With r2SCAN meta-GGA, we obtain for hexagonal Ca5Bi3O12 in P-62m, #189 a states at the Fermi level per eV per atom of its element (Ca 3d) of 0.013, a states at the Fermi level per eV per atom of its element (Bi 6s) of 0.24, a states at the Fermi level per eV per atom of its element (Bi 6p) of 0.007 and a states at the Fermi level per eV per atom of its element (O 2p) of 0.14.
With r2SCAN meta-GGA, we obtain for V2Ni5Ir2 in P-1 a states at the Fermi level per eV per atom of its element (V 3d) of 1.00, a states at the Fermi level per eV per atom of its element (Ni 3d) of 0.94 and a states at the Fermi level per eV per atom of its element (Ir 5d) of 0.73.
With r2SCAN+rVV10, we obtain for monoclinic CoPtS4 in P2/m, #10 a states at the Fermi level per eV per atom of its element (Co 3d) of 0.42, a states at the Fermi level per eV per atom of its element (Pt 5d) of 0.10 and a states at the Fermi level per eV per atom of its element (S 3p) of 0.22.
Calculations on YPuBr5 in P21/m with r2SCAN+rVV10 yield a states at the Fermi level per eV per atom of its element (Y 4d) of 0.15, a states at the Fermi level per eV per atom of its element (Pu 6d) of 0.077, a states at the Fermi level per eV per atom of its element (Pu 5f) of 0.59 and a states at the Fermi level per eV per atom of its element (Br 4p) of 0.011.
With r2SCAN meta-GGA, we obtain for Mn5Ru in Cmmm a states at the Fermi level per eV per atom of its element (Mn 3d) of 0.40 and a states at the Fermi level per eV per atom of its element (Ru 4d) of 0.38.
With r2SCAN meta-GGA, we obtain for BaCoZnGa2 in P4/mmm a states at the Fermi level per eV per atom of its element (Ba 5d) of 0.58, a states at the Fermi level per eV per atom of its element (Co 3d) of 0.40, a states at the Fermi level per eV per atom of its element (Zn 3d) of 0.006, a states at the Fermi level per eV per atom of its element (Ga 4s) of 0.008 and a states at the Fermi level per eV per atom of its element (Ga 4p) of 0.20.
With r2SCAN meta-GGA, we obtain for tetragonal Sr5Pd2Ag in I4/mcm, #140 a states at the Fermi level per eV per atom of its element (Sr 4d) of 0.70, a states at the Fermi level per eV per atom of its element (Pd 4d) of 0.11 and a states at the Fermi level per eV per atom of its element (Ag 4d) of 0.029.
With r2SCAN meta-GGA, we obtain for SrPdGa3 in Cmcm a states at the Fermi level per eV per atom of its element (Sr 4d) of 0.27, a states at the Fermi level per eV per atom of its element (Pd 4d) of 0.17, a states at the Fermi level per eV per atom of its element (Ga 4s) of 0.034 and a states at the Fermi level per eV per atom of its element (Ga 4p) of 0.24.
Calculations on tetragonal LaTa2Ru2 in I4/mmm, #139 with r2SCAN meta-GGA yield a states at the Fermi level per eV per atom of its element (La 5d) of 0.76, a states at the Fermi level per eV per atom of its element (La 4f) of 0.069, a states at the Fermi level per eV per atom of its element (Ta 5d) of 0.82 and a states at the Fermi level per eV per atom of its element (Ru 4d) of 0.38.
With r2SCAN+rVV10, we obtain for AgGa2Te4 in P-42m a states at the Fermi level per eV per atom of its element (Ag 4d) of 0.19, a states at the Fermi level per eV per atom of its element (Ga 4s) of 0.007, a states at the Fermi level per eV per atom of its element (Ga 4p) of 0.035, a states at the Fermi level per eV per atom of its element (Te 5s) of 0.008 and a states at the Fermi level per eV per atom of its element (Te 5p) of 0.66.
Calculations on tetragonal Nb5Pd4P4 in I4/m, #87 with r2SCAN meta-GGA yield a states at the Fermi level per eV per atom of its element (Nb 4d) of 0.70, a states at the Fermi level per eV per atom of its element (Pd 4d) of 0.25 and a states at the Fermi level per eV per atom of its element (P 3p) of 0.10.
Calculations on tetragonal HfIr2Si2 in I4/mmm, #139 with r2SCAN meta-GGA yield a states at the Fermi level per eV per atom of its element (Hf 5d) of 0.60, a states at the Fermi level per eV per atom of its element (Ir 5d) of 0.24 and a states at the Fermi level per eV per atom of its element (Si 3p) of 0.11.
Calculations on tetragonal Sc2TiAl9 in P4/mmm, #123 with r2SCAN meta-GGA yield a states at the Fermi level per eV per atom of its element (Sc 3d) of 0.40, a states at the Fermi level per eV per atom of its element (Ti 3d) of 0.93 and a states at the Fermi level per eV per atom of its element (Al 3p) of 0.14.
Calculations on orthorhombic YSc3Ga2 in Pmc2_1, #26 with r2SCAN meta-GGA yield a states at the Fermi level per eV per atom of its element (Y 4d) of 0.63, a states at the Fermi level per eV per atom of its element (Sc 3d) of 0.72, a states at the Fermi level per eV per atom of its element (Ga 4s) of 0.008 and a states at the Fermi level per eV per atom of its element (Ga 4p) of 0.31.
With r2SCAN+U, we obtain for rhombohedral FePtO2 in R-3m, #166 a states at the Fermi level per eV per atom of its element (Fe 3d) of 0.029, a states at the Fermi level per eV per atom of its element (Pt 5d) of 0.33 and a states at the Fermi level per eV per atom of its element (O 2p) of 0.010.
Calculations on cubic La6Bi2ON in Fm-3m, #225 with r2SCAN+rVV10 yield a states at the Fermi level per eV per atom of its element (La 5d) of 1.13, a states at the Fermi level per eV per atom of its element (La 4f) of 0.19, a states at the Fermi level per eV per atom of its element (Bi 6s) of 0.018, a states at the Fermi level per eV per atom of its element (Bi 6p) of 0.19, a states at the Fermi level per eV per atom of its element (O 2p) of 0.069 and a states at the Fermi level per eV per atom of its element (N 2p) of 0.082.
With r2SCAN meta-GGA, we obtain for tetragonal Ti5NiZn4 in P4/mmm, #123 a states at the Fermi level per eV per atom of its element (Ti 3d) of 1.01, a states at the Fermi level per eV per atom of its element (Ni 3d) of 0.56 and a states at the Fermi level per eV per atom of its element (Zn 3d) of 0.015.
With r2SCAN meta-GGA, we obtain for tetragonal Sc5BeAl4 in P4/mmm, #123 a states at the Fermi level per eV per atom of its element (Sc 3d) of 0.57 and a states at the Fermi level per eV per atom of its element (Al 3p) of 0.11.
Calculations on Ca2Ni4ZnSn3 in P-4m2 with r2SCAN meta-GGA yield a states at the Fermi level per eV per atom of its element (Ca 3d) of 0.40, a states at the Fermi level per eV per atom of its element (Ni 3d) of 0.64, a states at the Fermi level per eV per atom of its element (Zn 3d) of 0.010, a states at the Fermi level per eV per atom of its element (Sn 5s) of 0.045 and a states at the Fermi level per eV per atom of its element (Sn 5p) of 0.57.
Calculations on Sr2Cu9Al in Cmmm with r2SCAN meta-GGA yield a states at the Fermi level per eV per atom of its element (Sr 4d) of 0.70, a states at the Fermi level per eV per atom of its element (Cu 3d) of 0.12 and a states at the Fermi level per eV per atom of its element (Al 3p) of 0.72.
Calculations on Li15Nb16O48 in R3 with r2SCAN meta-GGA yield a states at the Fermi level per eV per atom of its element (Nb 4d) of 0.014 and a states at the Fermi level per eV per atom of its element (O 2p) of 0.33.
Calculations on hexagonal Pt2Ga in P6_3/mmc, #194 with r2SCAN meta-GGA yield a states at the Fermi level per eV per atom of its element (Pt 5d) of 0.21, a states at the Fermi level per eV per atom of its element (Ga 4s) of 0.028 and a states at the Fermi level per eV per atom of its element (Ga 4p) of 0.15.
With r2SCAN meta-GGA, we obtain for monoclinic ScCu3Ge2 in C2/m, #12 a states at the Fermi level per eV per atom of its element (Sc 3d) of 0.51, a states at the Fermi level per eV per atom of its element (Cu 3d) of 0.10, a states at the Fermi level per eV per atom of its element (Ge 4s) of 0.031 and a states at the Fermi level per eV per atom of its element (Ge 4p) of 0.30.
Calculations on monoclinic Y2Ru2Ga2C in C2/m, #12 with r2SCAN meta-GGA yield a states at the Fermi level per eV per atom of its element (Y 4d) of 0.46, a states at the Fermi level per eV per atom of its element (Ru 4d) of 0.46, a states at the Fermi level per eV per atom of its element (Ga 4s) of 0.029, a states at the Fermi level per eV per atom of its element (Ga 4p) of 0.23 and a states at the Fermi level per eV per atom of its element (C 2p) of 0.14.
With r2SCAN meta-GGA, we obtain for tetragonal Ti2CoIr2AgAl2 in P-4m2, #115 a states at the Fermi level per eV per atom of its element (Ti 3d) of 0.96, a states at the Fermi level per eV per atom of its element (Co 3d) of 0.40, a states at the Fermi level per eV per atom of its element (Ir 5d) of 0.41, a states at the Fermi level per eV per atom of its element (Ag 4d) of 0.19 and a states at the Fermi level per eV per atom of its element (Al 3p) of 0.38.
With r2SCAN meta-GGA, we obtain for tetragonal BaPt6Sb4 in I-42m, #121 a states at the Fermi level per eV per atom of its element (Ba 5d) of 0.36, a states at the Fermi level per eV per atom of its element (Pt 5d) of 0.29, a states at the Fermi level per eV per atom of its element (Sb 5s) of 0.069 and a states at the Fermi level per eV per atom of its element (Sb 5p) of 0.38.
Calculations on orthorhombic Zr4MnN2 in Cmcm, #63 with r2SCAN meta-GGA yield a states at the Fermi level per eV per atom of its element (Zr 4d) of 0.49, a states at the Fermi level per eV per atom of its element (Mn 3d) of 0.66 and a states at the Fermi level per eV per atom of its element (N 2p) of 0.056.
Calculations on cubic Ho5Mg24 in I-43m, #217 with r2SCAN meta-GGA yield a states at the Fermi level per eV per atom of its element (Ho 5d) of 1.67.
With r2SCAN meta-GGA, we obtain for YFe2C2 in Fddd a states at the Fermi level per eV per atom of its element (Y 4d) of 0.56, a states at the Fermi level per eV per atom of its element (Fe 3d) of 0.99 and a states at the Fermi level per eV per atom of its element (C 2p) of 0.17.
With r2SCAN meta-GGA, we obtain for FeTeSe in Pmn21 a states at the Fermi level per eV per atom of its element (Fe 3d) of 0.51, a states at the Fermi level per eV per atom of its element (Te 5s) of 0.007, a states at the Fermi level per eV per atom of its element (Te 5p) of 0.23 and a states at the Fermi level per eV per atom of its element (Se 4p) of 0.14.
With r2SCAN meta-GGA, we obtain for rhombohedral Ca2Mn2Ni15 in R-3m, #166 a states at the Fermi level per eV per atom of its element (Ca 3d) of 0.17, a states at the Fermi level per eV per atom of its element (Mn 3d) of 0.27 and a states at the Fermi level per eV per atom of its element (Ni 3d) of 1.00.
With r2SCAN meta-GGA, we obtain for Ba3Rh3In in Cmcm a states at the Fermi level per eV per atom of its element (Ba 5d) of 0.34, a states at the Fermi level per eV per atom of its element (Rh 4d) of 0.55, a states at the Fermi level per eV per atom of its element (In 5s) of 0.081 and a states at the Fermi level per eV per atom of its element (In 5p) of 0.42.